First-principles data

Hf2TiN2 (space group C2/m), (101)-oriented surface | r2SCAN meta-GGA | surface energy 2.02 J/m²